Simulation summary

I41md NbP(001) on P-3m1 Nd2O2Se(0001) by r²SCAN+rVV10 → interface dipole 1.89 eV
Nd3Ir (Pnma, no. 62) by r2SCAN meta-GGA → field gradient Vzz (Ir) 20.9 ×10²¹ V/m², field gradient's asymmetry (Ir) 0.59, quadrupole coupling size (Ir) 412 MHz, highest NQR line (Ir) 218 MHz